Calculated properties

Compound  Symmetry  System  Theory  Remark  Result
Cu3Au-type TiIr3  -  substitutional Mn on the Ti site (Mn_Ti), 1 out of 8  HSEsol  -  density of states within about 0.4 eV of the Fermi energy 0.566 states/eV per atom; spin polarization around the Fermi energy 12.18 %; total magnetic moment per cell 2.707 Bohr magnetons; maximum atom-resolved spin moment 3.985 Bohr magnetons
Sc2Hf3Zr3N8  Fmmm, No. 69  -  PBEsol  -  density of states within about 0.4 eV of the Fermi energy 0.289 states/eV per atom; ScZr3N4–ScHf3N4 mixing energy (Pm-3m endmembers as reference) -1.464 meV atom⁻¹
Ti6InBi  Amm2, No. 38  neutral Ti on the In site (Ti_In), 32-atom host supercell  BEEF-vdW  -  density of states within about 0.4 eV of the Fermi energy 1.319 states/eV per atom
Sr2PdCuAs2  P-6m2, No. 187  substitutional Ba on the Sr site (Ba_Sr), 1 out of 8  r²SCAN  doubtful: the k-mesh, or the interpolation on it, may be too coarse  density of states within about 0.4 eV of the Fermi energy 0.266 states/eV per atom
Mg2AuIn  P4/mmm, No. 123  substitutional Pb on the In site (Pb_In), 1 out of 8  r²SCAN  -  density of states within about 0.4 eV of the Fermi energy 0.334 states/eV per atom
Ta2RuCoSi2  R-3m, No. 166  -  r²SCAN+SOC  -  density of states within about 0.4 eV of the Fermi energy 0.634 states/eV per atom
FeIr3  Pm-3m, No. 221  -  TM  -  density of states within about 0.4 eV of the Fermi energy 1.084 states/eV per atom; spin polarization around the Fermi energy 26.45 %; maximum atom-resolved spin moment 2.916 Bohr magnetons
Y2BiO2  I4/mmm, No. 139  substitutional Ru on the Y site (Ru_Y), 1 out of 10  HSE06  -  density of states within about 0.4 eV of the Fermi energy 0.132 states/eV per atom; spin polarization around the Fermi energy -5.28 %; total magnetic moment per cell 2.007 Bohr magnetons; maximum atom-resolved spin moment 1.397 Bohr magnetons
MgZr2In5  Pbam, No. 55  substitutional Cd on the In site (Cd_In) (site 2 of 3), 1 out of 20  PBEsol  -  density of states within about 0.4 eV of the Fermi energy 0.385 states/eV per atom
Sc8As2SeS5  Immm  -  PBEsol  -  density of states within about 0.4 eV of the Fermi energy 0.469 states/eV per atom; Sc4AsSe3–Sc4AsS3 mixing energy (Cmmm endmembers as reference) 9.128 meV atom⁻¹
VRh6Ga  P4/mmm  -  PBEsol  -  density of states within about 0.4 eV of the Fermi energy 0.902 states/eV per atom
TaNb2W2Mo  Amm2  -  HSE06  -  density of states within about 0.4 eV of the Fermi energy 0.605 states/eV per atom
HfZrCGe  P-6m2, No. 187  -  WC  -  density of states within about 0.4 eV of the Fermi energy 0.361 states/eV per atom
Ca2Pt4AgGa3  P-4m2, No. 115  substitutional Al on the Ga site (Al_Ga) (5-fold site), 1 out of 12  r²SCAN+SOC  -  density of states within about 0.4 eV of the Fermi energy 0.351 states/eV per atom
MgGa2  Fd-3m, No. 227  -  LDA  -  density of states within about 0.4 eV of the Fermi energy 0.449 states/eV per atom
Sr2CoMoO6  I4/m  La substituting for Sr, 1 in 6  OFR2  not the ground state  density of states within about 0.4 eV of the Fermi energy 0.194 states/eV per atom; spin polarization around the Fermi energy -76.62 %; total magnetic moment per cell 8 Bohr magnetons; maximum atom-resolved spin moment 2.491 Bohr magnetons
HfPd5Al  P4/mmm, No. 123  substitutional Pt on the Pd site (Pt_Pd) (12-fold site), 1 out of 20  HISS  -  density of states within about 0.4 eV of the Fermi energy 0.143 states/eV per atom
LaCu2Sb2S2O4  I4/mmm  -  HSE06+D3(BJ)  -  density of states within about 0.4 eV of the Fermi energy 0.223 states/eV per atom
CsPdTe  C2/m, No. 12  -  AM05  -  density of states within about 0.4 eV of the Fermi energy 0.488 states/eV per atom
V7Rh  Im-3m, No. 229  substitutional Au on the Rh site (Au_Rh), 1 out of 4  PBEsol  -  density of states within about 0.4 eV of the Fermi energy 1.193 states/eV per atom
Rh4InSe8  F-43m, No. 216  substitutional I on the Se site (I_Se) (3-fold site), 3.12% I substitution  PBEsol  -  density of states within about 0.4 eV of the Fermi energy 0.521 states/eV per atom
Ti6NiAl2  P-62m, No. 189  -  PBEsol  -  density of states within about 0.4 eV of the Fermi energy 1.114 states/eV per atom
NbFeB4  P6/mmm  -  HSEsol  -  density of states within about 0.4 eV of the Fermi energy 0.232 states/eV per atom
Ca2IrPt3Si4  P-4m2, No. 115  neutral N in an interstitial position (N_i), 30-atom host supercell  PBEsol  -  density of states within about 0.4 eV of the Fermi energy 0.355 states/eV per atom
BaPt2In  P63/mmc  Sr substituting for Ba, 1 in 8  HISS  doubtful  density of states within about 0.4 eV of the Fermi energy 0.303 states/eV per atom
Ti6Ir7Al16  Fm-3m, No. 225  substitutional Hg on the Al site (Hg_Al) (13-fold site), 1 out of 16  optB88-vdW  -  density of states within about 0.4 eV of the Fermi energy 0.568 states/eV per atom
Hf3Nb2Mo3C4  P3m1, No. 156  substitutional Ta on the Nb site (Ta_Nb) (next to 3 Hf, 3 Mo and 6 Nb), 25% Ta substitution  r²SCAN+SOC  -  density of states within about 0.4 eV of the Fermi energy 0.670 states/eV per atom
Pt6NbAl8  P-31m, No. 162  dopants on mutually distant sites  PBEsol  -  density of states within about 0.4 eV of the Fermi energy 0.355 states/eV per atom; energy change ΔE on forming the pair from isolated defects -0.044 eV
Y2NO  R-3m  -  r²SCAN+D3(BJ)-ATM  -  density of states within about 0.4 eV of the Fermi energy 0.241 states/eV per atom
WMoTe4  Pmn21, No. 31  -  TPSS  -  density of states within about 0.4 eV of the Fermi energy 0.303 states/eV per atom
La4Pt  I4/m, No. 87  -  PBEsol  -  density of states within about 0.4 eV of the Fermi energy 1.271 states/eV per atom
A15 Mo3Ir  -  -  r²SCAN  -  density of states within about 0.4 eV of the Fermi energy 1.048 states/eV per atom